Calculated properties

Within PET-OMat-S (machine-learned potential), trigonal Fe2Sn in P-3m1 is found to have a formation enthalpy of 0.20 eV atom⁻¹.
L12 AuCu3 in Pm-3m was studied in WC, where its formation enthalpy equals -0.02 eV atom⁻¹. Experimentally, AuCu3 (Pm-3m) has a formation enthalpy of -26.8 kJ/mol (L12).
monoclinic Sn3TiSSe7 in Cm was studied in rev-vdW-DF2, where its formation enthalpy equals -0.51 eV atom⁻¹.
tetragonal V7Ru in I4/mmm was studied in DFT-PBEsol, where its formation enthalpy equals -0.18 eV atom⁻¹.
Within SCAN, tetragonal Ti4RuPd in P4/mmm (remark: doubtful: it includes the strain energy of another functional's geometry) is found to have a formation enthalpy of -0.58 eV atom⁻¹.
rhombohedral BiScCl6 in R-3 was studied in DFT-PBEsol, where its formation enthalpy equals -1.59 eV atom⁻¹.
Li5MnPt6 in Immm was studied in r2SCAN+rVV10 (remark: not the ground state; doubtful: it includes the strain energy of another functional's geometry), where its formation enthalpy equals -0.54 eV atom⁻¹.
tetragonal Ca2LuAu7P3 in I-4m2 was studied in DFT-r2SCAN, where its formation enthalpy equals -0.59 eV atom⁻¹.
monoclinic FrAg2CuS2 in C2/m was studied in GAM, where its formation enthalpy equals -0.40 eV atom⁻¹.
Within DFT (LDA), tetragonal Y4AlS3 in I4/mmm is found to have a formation enthalpy of -1.81 eV atom⁻¹.
Within r2SCAN+D3(BJ), SnCl2O3S2 in P3121 is found to have a formation enthalpy of -0.88 eV atom⁻¹.
monoclinic CdTiVO4 in Cm was studied in WC (remark: doubtful: it includes the strain energy of another functional's geometry), where its formation enthalpy equals -2.31 eV atom⁻¹.
rhombohedral ScIn2S4 in R-3m was studied in rev-vdW-DF2, where its formation enthalpy equals -1.05 eV atom⁻¹.
tetragonal AgInZnSiTe4 in I-4 was studied in PET-MAD-S 1.6 (machine-learned potential), where its formation enthalpy equals -0.15 eV atom⁻¹.
Within DFT-r2SCAN, Sn3Pb3C4Ge2 in Pmm2 is found to have a formation enthalpy of 0.90 eV atom⁻¹.
Within DFT-PBEsol, LiNaAl2Se4 in I-42m is found to have a formation enthalpy of -0.97 eV atom⁻¹.
Within DFT-r2SCAN, Ru5Al6 in Immm is found to have a formation enthalpy of -0.63 eV atom⁻¹.
trigonal Ru2NiCu5 in P3m1 was studied in r2SCAN+rVV10 (remark: doubtful: it includes the strain energy of another functional's geometry), where its formation enthalpy equals 0.17 eV atom⁻¹.
tetragonal CaIn2Sb in P4/mmm was studied in DFT-HSE06, where its formation enthalpy equals -0.44 eV atom⁻¹.
orthorhombic Ca2CO4 in Pnma was studied in mBEEF (remark: doubtful: it includes the strain energy of another functional's geometry), where its formation enthalpy equals -2.56 eV atom⁻¹.
tetragonal YbZnSbF in P4/nmm was studied in DFT-r2SCAN, where its formation enthalpy equals -2.10 eV atom⁻¹.
Gd2CoAl4Ge2 in I4/mmm was studied in DFT-PBEsol, where its formation enthalpy equals -0.69 eV atom⁻¹.
monoclinic InGa3Te2Se2 in Cm was studied in PET-OMat-S+D3(BJ) (machine-learned potential), where its formation enthalpy equals -0.37 eV atom⁻¹.
Within DFT-r2SCAN, orthorhombic HfZrTaO6 in Cmcm is found to have a formation enthalpy of -3.36 eV atom⁻¹.